First-principles data

- amorphous form of InGaZnO4, O atom (bonded to 1 In, 2 Ga and 1 Zn; 3.23 Å from the defect) at an O vacancy (charge +2; the missing O was bonded to 3 In and 1 Ga; nearest metals Ga at 2.1 Å, In at 2.3 Å, In at 2.4 Å, In at 2.5 Å and Zn at 3.1 Å): HSE06 on r2SCAN geometries (remark: such values missed their lab check; a learned potential made the glass; includes a lasting rearrangement of the glass) quadrupole coupling C_Q of ¹⁷O 2.85 MHz
- amorphous indium gallium zinc oxide with an atomic ratio of In:Ga:Zn = 3:1:2, O atom (bonded to 2 Ga and 1 Zn; 3.28 Å from the defect) at an O vacancy holding one H (charge +1; as H on metal; the missing O was bonded to 2 In and 1 Ga; nearest metals In at 2.0 Å, In at 2.4 Å, Ga at 2.4 Å, Ga at 3.2 Å and Zn at 3.5 Å): r²SCAN (remark: such values missed their lab check; a learned potential made the glass) quadrupole coupling C_Q of ¹⁷O 5.57 MHz, field-gradient asymmetry η 0.23
- amorphous form of In2O3, O atom (bonded to 4 In at 2.15 to 2.30 Å), no defects, quench #1: r2SCAN with semicore states (remark: such values missed their lab check; a learned potential made the glass) quadrupole coupling C_Q of ¹⁷O 2.73 MHz
- amorphous indium gallium zinc oxide with an atomic ratio of In:Ga:Zn = 1:3:2, O atom (bonded to 1 In, 1 Ga and 1 Zn at 1.84 to 2.09 Å), no defects, quench #4: r²SCAN (remark: such values missed their lab check; a learned potential made the glass) quadrupole coupling C_Q of ¹⁷O 4.96 MHz, field-gradient asymmetry η 0.29
- amorphous In-Ga-Zn oxide (In:Ga:Zn = 2:1:1), O atom (bonded to 1 In and 2 Ga; 3.49 Å from the defect) at an O vacancy (charge 0; the missing O was bonded to 1 In, 1 Ga and 1 Zn; nearest metals Ga at 1.5 Å, In at 1.9 Å, Zn at 2.5 Å, Ga at 3.4 Å and Zn at 3.5 Å): HSE06 on r2SCAN geometries (remark: such values missed their lab check; a learned potential made the glass) quadrupole coupling C_Q of ¹⁷O 5.30 MHz
- amorphous indium gallium zinc oxide with an atomic ratio of In:Ga:Zn = 1:3:6, O atom (bonded to 1 In, 1 Ga and 1 Zn; 2.43 Å from the defect) at interstitial H (charge -1; as a hydroxyl; nearest metals Zn at 2.5 Å, Ga at 2.5 Å, In at 2.6 Å, Zn at 2.6 Å and Zn at 2.9 Å): HSE06 on r2SCAN geometries (remark: such values missed their lab check; a learned potential made the glass; metals trap two of the electrons, and in HSE06 such forms are almost never as stable as charge +1; includes a lasting rearrangement of the glass) quadrupole coupling C_Q of ¹⁷O 4.68 MHz
- amorphous In-Ga mixed oxide with a molar In-to-Ga ratio of 1:1, O atom (neighbours Ga at 1.81 Å (which has 4 O), Ga at 1.83 Å (4 O), In at 2.19 Å (6 O); 1.63 Å from the defect) at an O vacancy (charge +2; the missing O was bonded to 1 In and 3 Ga; nearest metals In at 2.0 Å, Ga at 2.3 Å, Ga at 2.5 Å, Ga at 2.6 Å and Ga at 2.9 Å): r²SCAN (remark: such values missed their lab check; a learned potential made the glass) quadrupole coupling C_Q of ¹⁷O 4.30 MHz, field-gradient asymmetry η 0.76
- amorphous In-Ga-Zn oxide (In:Ga:Zn = 5:1:6), O atom (bonded to 1 In and 3 Zn; 2.79 Å from the defect) at an O vacancy holding two H (charge 0; as two H on metals; the missing O was bonded to 1 In, 1 Ga and 1 Zn; nearest metals Zn at 1.9 Å, Ga at 1.9 Å, In at 2.3 Å, Zn at 3.4 Å and Zn at 3.5 Å): LAK on r2SCAN geometries (remark: such values missed their lab check; a learned potential made the glass) quadrupole coupling C_Q of ¹⁷O 1.87 MHz